Calculated properties

Compound, Space group, System, experiment, Theory, Remark, Result
Hf₃GeO₈, I4̄2m, Znᵢ, -, "r2SCAN, against HSE06's band edges", -, position of the defect's donor level below E_CBM 1.78 eV; acceptor charge transition level referenced to the VBM 4.62 eV; depth ΔE of the deepest defect level from the closer of E_c and E_v 1.78 eV
TiMoB₂ (001), Amm2, -, -, r²SCAN, -, surface energy γ 3.46 J m-2
Ba₂Pt₅Cu₅, Pmmm, -, -, r²SCAN, -, E_f -0.50 eV per atom
Pb₇BeSn₂₄Te₃₂, R3m, -, -, r²SCAN, -, net magnetization 0.00 μ_B/atom
CuAu-I In₀.₅Al₀.₅As (112), -, -, -, r²SCAN, -, r2SCAN-calculated energy of nondissociative adsorption of H₂O -1.21 eV
MgTiN₂, R3̄m, anion: N, -, r²SCAN, -, ΔE_hydrolysis (to NH₃) -1.71 eV per H₂O
TiSnO4, I41md, "(100) surface, on: cation", -, r²SCAN, -, ΔE_ads(CO) at a metal/metalloid cation site -0.55 eV
AuTa₁₁N₁₂, R32, -, -, r²SCAN, -, net magnetization 0.00 μ_B/atom
NdNi₂As₂, I4/mmm, -, -, r²SCAN, 4f moments left out, net magnetization 0.00 μ_B/atom
Sc3TlB, Pm-3m, -, -, GGA-PBEsol, -, E_f -0.39 eV per atom
Ca₂YSbO₆, R3̄, -, -, r²SCAN, -, E_f -2.92 eV per atom
CdPo, F4̄3m, -, -, r2SCAN+rVV10, -, net magnetization 0.00 μ_B/atom
ThOs₂SiC, Cmcm, -, -, r2SCAN+rVV10, -, E_f -0.58 eV per atom
Ag₃AuO₂, R3̄m, -, -, r²SCAN, -, E_f -0.15 eV per atom
Na2InAlTe4, I-4, -, -, HSE06+D3, -, calculated bandgap 2.57 eV
TiPd₅Si (112), P4/mmm, -, -, r²SCAN, "on (112), O next to Ti, H to Pd and Ti", H₂O dissociation barrier relative to the adsorbed molecule at the r2SCAN level 0.39 eV; r2SCAN transition-state energy for H₂O dissociation -0.547 eV
YCuAsO, P4/nmm, -, -, HSE, -, mean atomic volume 16.5 A^3/atom
RhAs₂, P2₁/c, -, "optical gap 1.15 eV (powder, 298 K, diffuse reflectance)", r²SCAN, -, calculated bandgap 0.43 eV
HfSn2, P6222, (0001) surface, -, r²SCAN, "on (0001), O next to Hf, H to Hf and Sn", H₂O dissociation barrier relative to the adsorbed molecule at the r2SCAN level 0.53 eV; r2SCAN transition-state energy for H₂O dissociation -0.491 eV; dissociative chemisorption energy of H₂O with fragments on neighbouring sites at the r²SCAN level -1.48 eV
Hg₄Cd₆SnSe₁₂, P4̄2m, -, -, HSE, -, calculated bandgap 1.08 eV
Ba₂Ru₃O₈, C2/m, -, -, r²SCAN, -, bulk modulus K 118 GPa
Y3ZrN4, C2/m, -, -, r²SCAN, -, shear elastic modulus 143 GPa; Young's modulus 343 GPa
Sc₃₁TiAg₃₂, Im3̄m, -, -, r²SCAN, -, calculated bandgap 0.00 eV
La₃Pd₄Ga₇, C2/m, -, -, r²SCAN, -, mean atomic volume 19.7 A^3/atom
Y3AlO6, Cmc21, (110) surface, -, "HSE06, as a correction to r2SCAN+rVV10", -, HSE06 E_vac − E_VBM at the most stable surface 6.11 eV; electron affinity (EA) from the HSE06 hybrid functional 0.02 eV
Al31Sn, Pm-3m, -, -, r²SCAN, -, theoretical density 3.02 g/cm^3; E_compound − E_competing phases 34 meV/atom; total DOS at the Fermi energy 0.36 per eV per atom
CuAu-ordered Ga2SbAs, P-4m2, -, -, HSE06+D3, -, mean atomic volume 24.8 A^3/atom
CuAu-type MgIn, -, -, -, r²SCAN, -, net magnetization 0.00 μ_B/atom
CaPtSi, P2₁3, -, -, r²SCAN, -, E_f -1.07 eV per atom
Mg4Zn12Se15S, Cm, -, -, r2SCANh, -, calculated bandgap 2.81 eV
Sr₂GdMoO₆, P2₁/c, -, -, r2SCAN+U, -, theoretical density 6.14 g/cm^3; E_compound − E_competing phases 10 meV/atom
hexagonal NbSi₂, -, "face: (0 0 1), rich: Si", -, r²SCAN, -, (001) surface energy γ for the lowest-energy termination at the silicon-rich limit 2.04 J m-2